Calculated properties

formula & case & method & remark & result \\
\hline
amorphous phase of In-Ga-Zn-O with 10:1:1 cation stoichiometry & O atom (bonded to 3 In; 2.54 Å from the defect) at interstitial H (charge -1; as a hydroxyl; nearest metals In at 2.7 Å, In at 2.8 Å, In at 2.8 Å, In at 3.0 Å and In at 3.0 Å) & r²SCAN & not checked against measurements; a learned potential made the glass; metals trap two of the electrons, and in HSE06 such forms are almost never as stable as charge +1; includes a lasting rearrangement of the glass; without the cell's charged background, about 0.2 eV higher per unit of positive charge; with the core hole its sign may differ & initial-state ΔBE(O 1s) vs. the O mean in the defect-free film -0.63 eV; O 1s BE shift (initial state only, same atom, defective minus pristine) -0.05 eV \\
Pt(111)/w-Al0.67Sc0.33N(0001)/Pt(111) capacitor in short circuit & 8 cation planes thick, ordered alloy with zigzag chains of the rarer cation, fcc Pt strained to fit the film, single domain, with 1/3 F added for each outermost cation at its top interface, polarized toward the top interface, at the interface that the polarization points away from & r²SCAN+rVV10 & not checked against measurements & areal density of Al(film)–Pt(electrode) contacts 21.7 per nm²; minimum d(Al–Pt) across the interface (film Al, electrode Pt) 3.00 Å; average Al(film)–Pt(electrode) contact distance 3.04 Å \\
Si_C near the 4H-SiC(1-100)/SiO2 interface & 4-fold Si-coordinated site in 4H-SiC, 1.9 Å away from interface 1 & HSE06 & one site in one model; one charge is only metastable; this method missed its lab check & position of the +2/+1 charge transition level relative to the valence-band maximum of 4H-SiC -0.45 eV; (+2/+1) level below EC of 4H-SiC 3.59 eV; Fermi level above the amorphous SiO2 VBM at which charge states +2 and +1 have equal formation energy 1.70 eV; (+2/+1) charge transition level below the CBM of amorphous SiO2 5.77 eV \\
bare (110) surface of NiAl & ordered monolayer of the alkyne C10H18 (R-C≡CH → RCC* + ½ H2, R = octyl), surface density 3.46 molecules per nm², 2 in each cell & r²SCAN+rVV10 on rev-vdW-DF2 geometries & not checked against measurements & reaction energy per molecule relative to the uncoated surface and gas-phase molecules (negative = favorable) -1.88 eV; work function of the bare surface 4.86 eV \\